crystal; system; method; remark; Et − Ev (+1/0), a-InGaZnO₄ [eV]
S-decorated O vacancy near the interface of amorphous Al₂O₃ on amorphous InGaZnO₄; distance from interface 1 into the amorphous InGaZnO₄: 1.5 Å; HISS; "one site in one model; a metastable level in HSE06; the same calculation in HSE06 missed its lab check"; 1.60
C on O's site near the interface of amorphous SiO₂ on amorphous InGaZnO₄ (model 2); distance from interface 1 into the amorphous InGaZnO₄: 4.0 Å; r2SCAN meta-GGA; "one site in one model; one charge is only metastable; the glass itself may hold the carrier; includes a wider rearrangement of the stack; the same calculation in HSE06 missed its lab check"; 1.57